Simulation summary

formula, space group, system, theory, remark, result
a shorted capacitor of wurtzite Al0.86B0.14N (0001) between W(111) electrodes, -, "8 cation planes thick, ordered alloy with zigzag chains of the rarer cation, bcc W strained to fit the film, abrupt single-domain model, planes counted from the interface that the polarization points away from", r2SCAN+rVV10, not checked against measurements, LDOS at EF (cation plane 7) 0.0041 per eV per cation; LDOS at EF (cation plane 8) 0.033 per eV per cation
Si(100)-(2×1):H with one H bonded to each Si of every dimer, -, "band of the antisymmetric N-C stretch of CH2 bonded to C and N (mixed with the rock of CH3 bonded to C; rock of CH2 bonded to C and N; 6 modes per cell) at the reacting site after the step Si-H* + Hf(NEt2)4 → Si-Hf(NEt2)3* + HNEt2, lateral cell size 1.2 nm²", rev-vdW-DF2, the product may have lower forms, average length of the stretching bonds 1.459 angstrom
(V_N + H) near the interface of polar-oriented GaN with overlying Si3N4, -, "GaN(0001)/a-Si3N4, Ga face, interface 1, distance 1.5 Å into a-Si3N4", r2SCAN, one site in one model; one charge is only metastable; the glass itself may hold the carrier; the passivant doesn't stay bonded at the defect; the defect moves or rebonds away from this site; the same calculation in HSE06 missed its lab check, (+1/0) charge transition level above the VBM of GaN 0.32 eV
Ga3AlP4, P-43m, "Ba on Ga's site, an ordered alloy, with the pure elements as reservoirs", HSE06, not checked against measurements, energy of defect formation with the Fermi level at the gap centre 2.46 eV; ground-state defect charge for EF − EV = Eg/2 -1 e; formation energy E_f of the defect with charge +1 for a Fermi level at the top of the valence band 2.31 eV; formation energy E_f of the defect with charge 0 for a Fermi level at the top of the valence band 2.64 eV; formation energy E_f of the defect with charge -1 for a Fermi level at the top of the valence band 3.60 eV
formation of Rh(CO)2* and CH2CHCH2* from Rh(CH2CHCH2)(CO)2* on rhodium (111) precovered with NH at an areal density of 6.0 × 10¹⁴ cm⁻², -, simulation cell of 1.01 nm² in the surface plane, optB88-vdW//rev-vdW-DF2, "the same calculation in rev-vdW-DF2 missed its lab check on clean surfaces' barriers; the barrier may be too high, as the path starts above the reactants' lowest state; the layer rearranges into a higher form than its reference, and a lower one may exist; DFT didn't follow the whole path", "apparent activation barrier, referenced to the gas-phase reactant -1.06 eV; ΔETS relative to the clean surface (gas-phase reference for both) 1.58 eV"
a-InGaZnO (In:Ga:Zn = 2:1:1), -, "In atom (bonded to 5 O; to 6 O without the defect; 2.02 Å from the defect) at an O vacancy holding one H (charge -1; as H on metal; the missing O was bonded to 1 In, 1 Ga and 1 Zn; nearest metals Zn at 1.5 Å, Ga at 1.8 Å, In at 2.0 Å, Ga at 2.7 Å and Zn at 3.5 Å)", HSE06 on r2SCAN geometries, "such values missed their lab check, which had only other elements; a learned potential made the glass; the structure isn't a minimum in HSE06; it may ionize in a larger cell; metals trap two of the electrons, and in HSE06 such forms are almost never as stable as charge +1; the sign means little, as η is near 1", nuclear quadrupole interaction constant C_Q(¹¹⁵In) -225 MHz
amorphous Ga-Zn oxide (Ga:Zn = 1:1), -, "Ga atom (with a share of the trapped electrons; neighbours O at 1.86, 1.87 and 1.89 Å; H at 1.53 Å; nearest metal Zn at 2.90 Å; 1.53 Å from the defect) at an O vacancy with one H 3.9 Å away (charge -1; as H on metal; the missing O was bonded to 3 Ga; the metals nearest to the vacant site are Ga at 1.3 Å, Ga at 1.5 Å, Zn at 1.8 Å, Zn at 3.2 Å and Zn at 3.3 Å)", HSE06 ΔSCF on r2SCAN geometries, "not checked against measurements; a learned potential made the glass; metals trap two of the electrons; without the cell's charged background, about 0.2 eV higher per unit of positive charge", Ga 2p core-level shift (CLS) from the mean Ga binding energy in the pristine film -0.36 eV
a-InGaZnO (In:Ga:Zn = 3:1:1), -, "In atom (with a share of the trapped electrons; neighbours O at 2.14, 2.15, 2.18 and 2.32 Å; nearest metal Ga at 2.59 Å; 2.27 Å from the defect) at an O vacancy holding one H (charge -1; as H on metal; the missing O was bonded to 2 In, 1 Ga and 1 Zn; nearest metals Zn at 2.0 Å, Ga at 2.1 Å, In at 2.3 Å, In at 2.5 Å and In at 3.2 Å)", r2SCAN ΔSCF, "not checked against measurements; a learned potential made the glass; it may ionize in a larger cell; metals trap two of the electrons, and in HSE06 such forms are almost never as stable as charge +1; without the cell's charged background, about 0.2 eV higher per unit of positive charge", In 3d core-level shift (CLS) from the mean In binding energy in the pristine film -0.57 eV
V_O–2H complex near the interface of a-Al2O3 on a-SiO2, -, "a-Al2O3 side of interface 1, d = 5.2 Å", TASK, one site in one model; a metastable level in HSE06; the passivant doesn't stay bonded at the defect; includes a wider rearrangement of the stack; an unsure charge correction; the same calculation in HSE06 missed its lab check, thermodynamic transition level ε(+4/+3) relative to the valence band maximum of amorphous Al2O3 3.48 eV
"near-interface Si dangling bond (back bonds: 2 Si, 1 O) in HfO2 on Si(001)", -, "0.4 Å into the Si from interface 1, the upper (001) face of Si against HfO2, total charge 0, reaction: Si-H → bare Si + H in a nearby bond", HSE06, one path at one site in one model; this method missed its lab check, barrier for the forward reaction 2.81 eV
alpha-Al2O3, #167, "Mn(Al) center, charge 0, spin 2, about C1 symmetry, nucleus: O with 3 Al at 1.83 to 1.97 Å and 1 Mn at 2.07 Å, 2.07 Å from the atom with the most spin", HSE06, -, ¹⁷O HFC principal value Aii (lowest in magnitude) -7.73 MHz; ¹⁷O principal hyperfine coupling constant (middle by magnitude) -7.94 MHz; ¹⁷O A-tensor eigenvalue of largest magnitude -12.8 MHz; core correction A1c to the ¹⁷O Fermi-contact hyperfine coupling 1.18 MHz
cleavage of the Si–O bond by aqueous F⁻ in the Si(OH)2F-OSiH3 cluster model of SiO2, -, "no further explicit waters, etchant at 1 mol/L, associative path", B3LYP-D4/C-PCM, this method missed its lab check; with so few waters the barrier may be far off, Gibbs free energy at 25 °C of the upper point relative to the lower point (points taken from the ωB97M-V barrier) 68.5 kJ/mol
bixbyite In2O3, #206, "Si(In)-Si(In), charge +2, C1 symmetry, local vibrational mode: the 2nd highest of 8 found about its light atoms, mainly a stretch of O-Si", r2SCAN, further local modes may be missing, angle between the displacement and a ⟨110⟩ direction for the defect Si farther from its nearest O 21 °
clean InP(110) slab, -, "gain peak (mostly the antisymmetric C-H stretch of CH3 bonded to N; the lower in wavenumber of 2 such) in the infrared difference spectrum (after less before, reacting groups only, field normal to the surface, 20 cm-1 line width) of the step SiMe3(NMe2) → SiMe3* + NMe2*, lateral cell size 1.5 nm²", r2SCAN+rVV10, the product may have lower forms, ω_harm 2934 cm-1
"(2×2)-O/Ru(0001) (0.25 ML, hcp hollow)", -, "surface Ru atom (bonded to O and 9 Ru, and to 2 C and Co of the adsorbate; 1.0 Å below the adsorbate-free surface's top heavy atom) beside reacted dicobalt hexacarbonyl tert-butylacetylene (split into C12H9Co2O6 (on O and Ru) and H (on Ru)), coverage 0.57 × 10¹⁴ cm⁻²", r2SCAN ΔSCF on r2SCAN+rVV10 geometries, "its lab check passed, but had no case like this; other products may be lower", "Ru 3d5/2 BE (vs. EF, one-point calibration to experiment) 280.13 eV; Ru 3d5/2 CLS relative to the substrate component 0.13 eV; Ru 3d5/2 core-level shift excluding final-state screening, relative to the same line of the substrate 0.16 eV; relaxation contribution to the Ru 3d5/2 chemical shift with respect to the substrate peak -0.03 eV"
Si dangling bond back-bonded to three C atoms near the Al2O3/4H-SiC(0001) interface, -, "0.9 Å into the 4H-SiC from interface 1, the Si face, (0001), of 4H-SiC against Al2O3, total charge 0, reaction: Si-H + H′2 → Si-H′ + HH′", r2SCAN + transition-state theory with a kT/h prefactor, one path at one site in one model; the same calculation in HSE06 missed its lab check, "common logarithm of the forward rate coefficient in s⁻¹, with zero-point correction, at 125 °C -9.0; common logarithm of the forward rate coefficient in s⁻¹, with zero-point correction, at 400 °C 0.2; zero-point-corrected log10 of the reverse reaction rate in s⁻¹ at 125 °C -8.9; zero-point-corrected log10 of the reverse reaction rate in s⁻¹ at 400 °C 0.2"